First-principles data

monoclinic FrFe2Br8 [C2/m]; r2SCAN+U+rVV10; nearest neighbours (Fe–Br): 2.32 Å; nearest neighbours (Fr–Br): 3.69 Å
tetragonal MgAuGa5 [P4/mmm]; DFT-r2SCAN; nearest neighbours (Au–Ga): 2.67 Å; nearest neighbours (Ga–Ga): 2.88 Å; nearest neighbours (Mg–Ga): 2.88 Å
monoclinic C5H5ClN2 [P21/c]; r2SCAN+rVV10; nearest neighbours (H–N): 1.01 Å; nearest neighbours (C–H): 1.08 Å; nearest neighbours (C–N): 1.34 Å; nearest neighbours (C–C): 1.37 Å; nearest neighbours (C–Cl): 1.73 Å
BaMg10Al2 [Fmmm]; DFT-r2SCAN; nearest neighbours (Mg–Al): 2.92 Å; nearest neighbours (Mg–Mg): 2.92 Å; nearest neighbours (Ba–Mg): 3.65 Å
CdCoBr4 [C2221]; r2SCAN+U+rVV10; nearest neighbours (Co–Br): 2.42 Å; nearest neighbours (Cd–Br): 2.59 Å
triclinic C13H11NO5 [P-1]; r2SCAN+rVV10; nearest neighbours (H–O): 1.01 Å; nearest neighbours (H–N): 1.04 Å; nearest neighbours (C–H): 1.08 Å; nearest neighbours (C–O): 1.22 Å; nearest neighbours (C–C): 1.33 Å; nearest neighbours (C–N): 1.33 Å
tetragonal Y5Pt2Sb [I4/mcm]; DFT-r2SCAN; nearest neighbours (Y–Pt): 2.94 Å; nearest neighbours (Y–Sb): 3.30 Å
orthorhombic Rb2TlAlAs2 [Ibam]; r2SCAN+rVV10; nearest neighbours (Al–As): 2.53 Å; nearest neighbours (Tl–As): 3.25 Å; nearest neighbours (Rb–As): 3.48 Å
monoclinic Tl4GeCl6 [Cc]; r2SCAN+rVV10; nearest neighbours (Ge–Cl): 2.31 Å; nearest neighbours (Tl–Cl): 2.96 Å
hexagonal Ta5Ge3 [P63/mcm]; DFT-r2SCAN; nearest neighbours (Ta–Ge): 2.63 Å; nearest neighbours (Ta–Ta): 2.65 Å
rhombohedral Rb4La3BiS8 [R-3m]; r2SCAN+rVV10; nearest neighbours (Bi–S): 2.87 Å; nearest neighbours (La–S): 2.90 Å; nearest neighbours (Rb–S): 3.34 Å
orthorhombic Rh2ZrSn [Pmmn]; DFT-r2SCAN; nearest neighbours (Rh–Sn): 2.76 Å; nearest neighbours (Rh–Zr): 2.76 Å